We ran GGA-PBEsol on Ti<sub>3</sub>Ru<sub>2</sub>Mg<sub>3</sub> (#189) and found that its E<sub>form</sub> is -0.2 eV atom⁻¹.
We ran r²SCAN on Mn<sub>2</sub>Fe<sub>2</sub>Ge<sub>2</sub>N (#12) (remark: doubtful: it includes the strain energy of another functional's geometry) and found that its E<sub>form</sub> is 0.1 eV atom⁻¹.
We ran LDA on Ta2WAl (P4/mmm) and found that its E<sub>form</sub> is -0.1 eV atom⁻¹.
When TaZrAl<sub>4</sub> (#216) is calculated with vdW-DF2, the E<sub>form</sub> is -0.3 eV atom⁻¹.
When BaZnSi (#194) is calculated with GGA-PBEsol, the E<sub>form</sub> is -0.4 eV atom⁻¹.
When Nb2PtAl3 (P63/mmc) is calculated with r²SCAN, the E<sub>form</sub> is -0.8 eV atom⁻¹.
We ran MACE-MPA-0 (machine-learned potential) on Mg<sub>2</sub>In<sub>2</sub>O<sub>5</sub> (#194) and found that its E<sub>form</sub> is -2.1 eV atom⁻¹.
We ran PET-OMat-S (machine-learned potential) on Mo<sub>4</sub>NbN<sub>4</sub> (#87) and found that its E<sub>form</sub> is -0.4 eV atom⁻¹.
We ran GGA-PBEsol on ordered KAl<sub>0.5</sub>Ga<sub>0.5</sub>Se<sub>2</sub> (#1) and found that its E<sub>form</sub> is -1.0 eV atom⁻¹.
Experiment gives Ta2Al3 (phase not stated) a formation enthalpy of -0.196 eV/atom (298 K, Knudsen effusion mass spectrometry). When Ta<sub>2</sub>Al<sub>3</sub> (#12) is calculated with MACE-MPA-0 (machine-learned potential), the E<sub>form</sub> is -0.2 eV atom⁻¹.
We ran MACE-MPA-0 (machine-learned potential) on CoGaGe (#62) and found that its E<sub>form</sub> is -0.2 eV atom⁻¹.
We ran rVV10 on C<sub>10</sub>H<sub>5</sub>ClS<sub>3</sub> (#2) and found that its E<sub>form</sub> is 0.0 eV atom⁻¹.
We ran SOGGA on MgNb<sub>5</sub>O<sub>12</sub> (#5) (remark: doubtful: it includes the strain energy of another functional's geometry) and found that its E<sub>form</sub> is -2.5 eV atom⁻¹.
When Fr<sub>3</sub>NaBrCl<sub>3</sub> (#38) is calculated with r²SCAN, the E<sub>form</sub> is -2.0 eV atom⁻¹.
In experiments on VO (face-centred cubic, Fm-3m), the formation enthalpy is -431.8 kJ/mol (298 K). We ran r²SCAN on vanadium(II) oxide (#166) (starting from the R-3m structure) and found that its E<sub>form</sub> is -1.8 eV atom⁻¹.
We ran WC on Mn<sub>5</sub>Fe<sub>4</sub>Ni (#123) and found that its E<sub>form</sub> is 0.1 eV atom⁻¹.
We ran MACE-MPA-0 (machine-learned potential) on LiSiNO (#59) and found that its E<sub>form</sub> is -1.7 eV atom⁻¹.
When V7AlN2 (Fm-3m) is calculated with BEEF-vdW, the E<sub>form</sub> is -0.5 eV atom⁻¹.
We ran r²SCAN on Fe<sub>2</sub>Co<sub>3</sub>Pt<sub>2</sub>Ni (#119) and found that its E<sub>form</sub> is -0.2 eV atom⁻¹.
When W<sub>2</sub>TiTe<sub>6</sub> (#187) is calculated with HSE06 (remark: doubtful: it includes the strain energy of another functional's geometry), the E<sub>form</sub> is -0.3 eV atom⁻¹.
When GaAl<sub>3</sub>BAs<sub>5</sub> (#160) (ordering with R3m symmetry, 7% of pairs unlike) is calculated with r²SCAN, the E<sub>form</sub> is -0.4 eV atom⁻¹.
When TiSe2 (P63/mmc) is calculated with RPA@r2SCAN, the E<sub>form</sub> is -1.1 eV atom⁻¹.
We ran AM05 on CaAg<sub>2</sub>SnS<sub>4</sub> (#23) and found that its E<sub>form</sub> is -0.7 eV atom⁻¹.
When Co<sub>5</sub>Si<sub>6</sub> (#71) is calculated with HSE06, the E<sub>form</sub> is -0.3 eV atom⁻¹.
When Cr<sub>4</sub>CoRh (#216) is calculated with r²SCAN, the E<sub>form</sub> is 0.4 eV atom⁻¹.
We ran OFR2 on Ti<sub>5</sub>Al<sub>11</sub> (#99) and found that its E<sub>form</sub> is -0.4 eV atom⁻¹.
When KInBiH (#156) is calculated with r2SCAN+rVV10, the E<sub>form</sub> is -0.3 eV atom⁻¹.
When ordered InAs<sub>0.25</sub>Sb<sub>0.75</sub> (#121) is calculated with AM05, the E<sub>form</sub> is -0.1 eV atom⁻¹.
When VW<sub>2</sub>Se<sub>6</sub> (#162) is calculated with BEEF-vdW, the E<sub>form</sub> is -0.4 eV atom⁻¹.
We ran r²SCAN on Hf<sub>3</sub>Nb<sub>3</sub>Ir<sub>2</sub> (#25) and found that its E<sub>form</sub> is -0.5 eV atom⁻¹.
We ran rSCAN on NbAsO5 (P4/nmm) (remark: doubtful: it includes the strain energy of another functional's geometry) and found that its E<sub>form</sub> is -2.2 eV atom⁻¹.
We ran LDA on CrMoO<sub>3</sub> (#167) (remark: doubtful: it includes the strain energy of another functional's geometry) and found that its E<sub>form</sub> is -1.8 eV atom⁻¹.